With DFT-HSE06, we obtain for a neutral Pb vacancy defect (Vac(Pb)) (site 2 of 3) in Pb₅Sn₂S₇ (P1̄, no. 2) (supercell of 28 atoms) a calculated widest gap near the Fermi level of 0.458 eV and a calculated gap between filled and empty levels of 0.000 eV. Calculations on the (0001) face of Ti₃Mo₂ (R3̄m, no. 166) (slab thickness = 9.1 Å) with WC (remark: doubtful: it includes the strain energy of another functional's geometry) yield a surface energy of 2.57 J/m2. With r²SCAN+rVV10+SOC, we obtain for the (010) surface of Y2Cu2O5 (C2/m) (7.8 Å film) an ionization potential of 4.38 eV. Calculations on a neutral Ge vacancy defect (Vac(Ge)) (next to 1 Ir and 5 Pt) in IrPt₃Ge₄ (Pm, no. 6) (32-atom host supercell, chemical potentials taken from the elemental phases) with DFT-PBEsol yield a formation energy of 2.11 eV. With r²SCAN+D3(BJ), we obtain for a Sb atom occupying a Se lattice site (Sb(Se)) (site 2 of 2) in Cu₂Al₂SSe₃ (C2, no. 5) (1 in every 18 substituted) a net spin moment of the cell of 1 μB and a largest spin moment on one atom of 0.176 μB. With PET-OMat-S (machine-learned potential), we obtain for a neutral Se vacancy defect (Vac(Se)) (site 5 of 5) in NbMo₃S₃Se₅ (Cm, no. 8) (24-atom host supercell, chemical potentials taken from the elemental phases) (remark: doubtful: it includes the strain energy of another functional's geometry) a formation energy of 2.84 eV. With DFT-PBEsol, we obtain for CaLa₂ZrO₆ (R3̄, no. 148) a hole mass (harmonic mean over directions) of 1.955 m_e, a shear modulus (Hill average) of 56.11 GPa, a Young's modulus (Hill average) of 141.8 GPa, an elastic constant C11 of 222.6 GPa and an elastic constant C12 of 99.43 GPa. Calculations on Al substituting for Sn in Mo3SnS6Se2 (P3m1) (1 in 4) with GFN1-xTB (tight binding) yield a density of states within about 0.4 eV of the Fermi level of 0.275 states/eV per atom.